crystal  system  method  remark  result
an O vacancy holding two H in amorphous InGaZnO4 of low density (5.24 g/cm³)  8 sampled sites that can trap electrons, Fermi level at the conduction band minimum  HISS  a learned potential made the glass; not checked against measurements  fraction of sites with thermodynamically stable charge state +2 50 %; fraction of sites with thermodynamically stable charge state 0 38 %; fraction of sites with thermodynamically stable charge state +1 12 %
V_O filled by two H in amorphous In-Ga-Zn-O, In:Ga:Zn = 2:1:1  8 sampled sites that can trap electrons, Fermi level at the conduction band minimum  HSE06  a learned potential made the glass; not checked against measurements  fraction of sites with thermodynamically stable charge state +2 100 %
an O vacancy holding two H in amorphous In-Ga-Zn oxide (In:Ga:Zn = 2:1:2)  7 sampled sites that can trap electrons, Fermi level at the conduction band minimum  r2SCAN  a learned potential made the glass; not checked against measurements  fraction of sites with thermodynamically stable charge state +2 100 %
O vacancy in amorphous In–Ga–Zn–O with a cation ratio In:Ga:Zn of 5:1:3  22 sampled sites that can trap electrons, Fermi level at the conduction band minimum  DD-PBE0  a learned potential made the glass; not checked against measurements  fraction of sites with thermodynamically stable charge state +2 59 %; fraction of sites with thermodynamically stable charge state 0 41 %